compound	case	method	remark	result
amorphous oxide with a metal composition of In:Ga:Zn = 1:3:2	O atom (neighbours Ga at 1.92 Å (which has 4 O), Ga at 1.94 Å (4 O), Zn at 2.01 Å (3 O), Zn at 2.07 Å (4 O); 3.51 Å from the defect) at an O vacancy holding one H (charge +1; as H on metal; the missing O was bonded to 1 Ga and 3 Zn; nearest metals Zn at 1.9 Å, Zn at 1.9 Å, Ga at 2.4 Å, Zn at 3.0 Å and Ga at 3.4 Å)	HSE06 ΔSCF on r2SCAN geometries	not checked against measurements; a learned potential made the glass; without the cell's charged background, about 0.2 eV higher per unit of positive charge	O 1s binding energy relative to the average for oxygen in the defect-free film 0.90 eV
bare Cu(100)	O atom (bonded to H, and to 4 Cu of the surface) of intact adsorbed OH, coverage 0.99 per nm²	PBEsol ΔSCF on r2SCAN+rVV10 geometries	not checked against measurements	XPS chemical shift of O 1s vs. O bonded to 2 H in H2O(g) (adsorbate-free surface work function added) -3.71 eV
amorphous In3GaZn2O8 with an amorphous Al2O3 overlayer	O atom (bonded to 3 Al at 1.77 to 1.88 Å; 2.4 Å from the defect's centre; 2.7 Å into the amorphous Al2O3 from the interface) at an O vacancy (charge +2; 3.3 Å into the amorphous Al2O3 from the interface) in a stack	PBEsol ΔSCF on HSE06 geometries	atoms' shifts narrowly missed their lab check; one small model of the interface; includes a wider rearrangement of the stack	O 1s chemical shift from the average binding energy in the bulk-like region of the amorphous Al2O3 in the absence of the defect 1.08 eV; oxygen 1s chemical shift excluding final-state screening, referred to the average photoemission line inside the amorphous Al2O3 film without the defect 1.17 eV; final-state contribution to the O 1s core-level shift relative to the mean line inside defect-free amorphous Al2O3 -0.09 eV
clean (10-10)-oriented AlN surface	O atom (bonded to C, and to Al of the surface; O-C 1.33 Å, O-surface Al 1.77 Å; one of 2 alike) of intact adsorbed Mo(CO)6, 1.08 nm⁻² coverage	PBEsol ΔSCF on r2SCAN+rVV10 geometries	not checked against measurements; a bond of the surface opens	shift in O 1s binding energy from O bonded to C in gaseous hexacarbonylmolybdenum -3.68 eV
amorphous oxide with a metal composition of In:Ga:Zn = 3:1:1	O atom (of a hydroxyl; neighbours In at 2.27 Å (which has 5 O), In at 2.28 Å (5 O), In at 2.29 Å (6 O); H at 0.967 Å; 0.97 Å from the defect) at interstitial H (charge +1; as a hydroxyl; nearest metals In at 2.5 Å, Ga at 2.6 Å, In at 2.7 Å, In at 2.7 Å and In at 2.7 Å)	LAK ΔSCF on r2SCAN geometries	a learned potential made the glass; without the cell's charged background, about 0.2 eV higher per unit of positive charge	O 1s binding energy relative to the average for oxygen in the defect-free film 1.98 eV
amorphous Ga-Zn-O with Ga:Zn = 2:1	O atom (neighbours Ga at 1.81 Å (which has 4 O), Ga at 1.87 Å (4 O), Ga at 1.95 Å (5 O); 3.78 Å from the defect) at an O vacancy holding one H (charge -1; as H on metal; the missing O was bonded to 2 Ga and 1 Zn; nearest metals Zn at 1.8 Å, Ga at 1.8 Å, Ga at 2.4 Å, Ga at 3.0 Å and Ga at 3.2 Å)	r2SCAN ΔSCF	not checked against measurements; a learned potential made the glass; it may ionize in a larger cell; metals trap two of the electrons; without the cell's charged background, about 0.2 eV higher per unit of positive charge	O 1s binding energy relative to the average for oxygen in the defect-free film 0.21 eV
amorphous Ga-Zn-O with Ga:Zn = 1:5	O atom (neighbours Zn at 1.96 Å (which has 4 O), Zn at 1.99 Å (3 O), Zn at 2.06 Å (4 O), Zn at 2.10 Å (5 O); 2.49 Å from the defect) at an O vacancy (charge 0; the missing O was bonded to 1 Ga and 2 Zn; nearest metals Zn at 1.6 Å, Zn at 1.6 Å, Ga at 1.6 Å, Zn at 3.2 Å and Zn at 3.4 Å)	r2SCAN ΔSCF	not checked against measurements; a learned potential made the glass	O 1s binding energy relative to the average for oxygen in the defect-free film -0.40 eV
HfO2 with an interfacial layer of SiO2 on Si0.75Ge0.25(001) strained to match silicon	O atom (bonded to 2 Si at 1.66 Å with an angle of 165°; 3.2 Å from the defect's centre; 2.8 Å into the amorphous SiO2 from the SiO2/HfO2 interface nearest the channel's lower face) at a Si dangling bond (backed by two Ge and one Si) with added F (charge 0; at the Si0.75Ge0.25/SiO2 interface at the channel's lower face) in a stack	r2SCAN ΔSCF on HSE06 geometries	atoms' shifts narrowly missed their lab check; one small model of the interface; the alloy is an ordered stand-in	O 1s CLS vs. the average BE in the interior of the defect-free a-SiO2 layer atop the channel 0.45 eV
amorphous oxide with a metal composition of In:Ga:Zn = 1:4:1	O atom (of those within 4 Å) whose 1s level changes most at an O vacancy (charge 0)	LAK ΔSCF on r2SCAN geometries	not checked against measurements; a learned potential made the glass; some sites may ionize in a larger cell; some sites include a lasting rearrangement of the glass	mean O 1s core-level binding-energy shift over 32 sites (relative to the O mean in the defect-free film) -0.12 eV; lowest O 1s core-level shift among 32 sites, relative to the mean O 1s binding energy of the defect-free film -1.24 eV; O 1s core-level binding energy shift relative to the O average in the defect-free film (maximum over 32 sites) 0.90 eV; 1σ width of the O 1s core-level shift (CLS) distribution for 32 sites 0.54 eV; site-averaged O 1s CLS in 3-fold gallium coordination (8 sites, site BE minus mean O BE in the defect-free film) 0.09 eV; mean core-level binding-energy shift ΔE_B of O 1s (8 sites bonded to 1 In and 2 Ga, zero at the O average of the defect-free film) 0.04 eV
amorphous In-Zn-O with In:Zn = 1:2	O atom (neighbours Zn at 1.98 Å (which has 4 O), Zn at 2.01 Å (3 O), In at 2.14 Å (6 O), In at 2.15 Å (6 O); 2.64 Å from the defect) at an O vacancy holding one H (charge -1; as H on metal; the missing O was bonded to 4 Zn; nearest metals Zn at 1.7 Å, Zn at 1.7 Å, Zn at 1.9 Å, Zn at 2.3 Å and Zn at 3.2 Å)	HSE06 ΔSCF on r2SCAN geometries	not checked against measurements; a learned potential made the glass; it may ionize in a larger cell; metals trap two of the electrons, and in HSE06 such forms are almost never as stable as charge +1; without the cell's charged background, about 0.2 eV higher per unit of positive charge	O 1s binding energy relative to the average for oxygen in the defect-free film -0.09 eV
HfO2 with an interfacial layer of SiO2 on Si0.5Ge0.5(001) strained to match silicon	O atom (bonded to 1 Si at 1.56 Å and 1 Hf at 2.01 Å with an angle of 126°; 0.1 Å into the amorphous HfO2 from the SiO2/HfO2 interface nearest the channel's upper face) in a stack	PBEsol ΔSCF on HSE06 geometries	atoms' shifts narrowly missed their lab check; one small model of the interface; the alloy is an ordered stand-in; a final state kept from drawing electrons into an empty level; includes this model's interface dipole	O 1s BE shift (vs. mean line inside the a-SiO2 on top of the channel) -1.57 eV; oxygen 1s chemical shift excluding final-state screening, referred to the average photoemission line inside the amorphous SiO2 on the upper surface of the channel -1.10 eV; O 1s CLS, final-state part (ref. mean line inside a-SiO2 on top channel face) -0.47 eV
amorphous oxide with a metal composition of In:Ga:Zn = 2:3:1	O atom (neighbours In at 2.04 Å (which has 5 O), In at 2.10 Å (6 O), In at 2.34 Å (4 O); 1.99 Å from the defect) at an O vacancy holding one H (charge -1; as H on metal; the missing O was bonded to 3 In and 1 Ga; nearest metals Ga at 2.0 Å, In at 2.3 Å, In at 2.3 Å, In at 2.4 Å and Ga at 2.8 Å)	LAK ΔSCF on r2SCAN geometries	not checked against measurements; a learned potential made the glass; it may ionize in a larger cell; metals trap two of the electrons, and in HSE06 such forms are almost never as stable as charge +1; includes a lasting rearrangement of the glass; without the cell's charged background, about 0.2 eV higher per unit of positive charge	O 1s binding energy relative to the average for oxygen in the defect-free film -1.27 eV